Simulation summary

(2×1) reconstruction of clean Si(001), reaction NH3(g) → NH2* + H* (dissociative adsorption) at facing atoms of two dimer rows (bare Si and bare Si), lateral cell size 2.36 nm² by r2SCAN+rVV10 (remark: not checked against measurements) -> reactant adsorption energy (negative if bound) -1.67 eV
dried amorphous SiO2, with strained, exposed Si and 1.4 free OH per nm², reaction O-H* + SiMe3(NMe2) → O-SiMe3* + HNMe2 (first ligand exchange), lateral cell area of 1.45 nm² by HSE06-D3(BJ)//r2SCAN+rVV10 (remark: not checked against measurements; a more strongly bound state lies off this path; one patch of a glass that a learned potential made) -> adsorption energy before reaction (negative if bound) -1.10 eV